| compound | space group | case | method | result |
|---|---|---|---|---|
| wurtzite GaN | P63mc | Ca on Ga's site next to interstitial H, charge +1, spin 1/2, about C1 symmetry | PBEsol on HSE06 geometries | total spin population on the Ca atoms 0.03 electrons; total spin population on the Ga atoms 0.00 electrons; total spin population on the H atoms 0.00 electrons; total spin population on the N atoms 0.97 electrons |
| β-Ga₂O₃ | - | calcium–fluorine defect pair (Ca_Ga–F_O), spin-1/2 center with net charge +1 and roughly C1 symmetry, on the oxygen site surrounded by 3 Ga at 1.91 Å on average and the gallium site surrounded by 6 O at 2.00 Å on average | r2SCAN on HSE06 geometries | total spin population on the Ca atoms 0.00 electrons; total spin population on the F atoms 0.00 electrons; total spin population on the Ga atoms -0.02 electrons; total spin population on the O atoms 1.02 electrons |
| cubic Y₂O₃ | No. 206 | calcium–vacancy defect pair (Ca_Y–V_O), charge state 0, total spin 1/2, Y site with CN = 6 (avg. Y–O 2.28 Å), point group ≈ C1 | PBEsol on HSE06 geometries | total spin population on the Ca atoms 0.14 electrons; total spin population on the O atoms 0.27 electrons; total spin population on the Y atoms 0.60 electrons |